Calculated properties

compound  system  functional  remark  result
a-Se-In (5 at.% In, balance Se)  -  r2SCAN+rVV10  a learned potential made the glass  cv (harmonic, 500 K) 0.304 J/(g K); cv (harmonic, 600 K) 0.305 J/(g K)
amorphous niobium titanium tungsten zirconium oxide (Ti/(Nb+Ti+W+Zr) = 0.28, W/(Nb+Ti+W+Zr) = 0.18, Zr/(Nb+Ti+W+Zr) = 0.16)  -  r2SCAN+rVV10  a learned potential made the glass  density 4.67 g/cm^3
a-ITZO (Sn:In:Zn = 67:24:9)  -  r2SCAN+rVV10  a learned potential made the glass  Cahill–Pohl κ_min at 300 K 0.95 W m-1 K-1; high-temperature limit of the Cahill-Pohl minimum thermal conductivity 1.1 W m-1 K-1; longitudinal sound velocity 5.20 km/s; shear-wave velocity VS 2.65 km/s
a-La₂O₃  C interstitial (Cᵢ), mean value for the sites sampled  HSE06  this method missed its lab check; a learned potential made the glass  vertical trap level above the valence band edge for q = -3 → -4 4.44 eV; energy separation from the vertical -3 → -4 level up to the conduction band edge 0.35 eV; vertical trap level above the valence band edge for q = -4 → -3 2.84 eV; energy separation from the vertical -4 → -3 level up to the conduction band edge 1.95 eV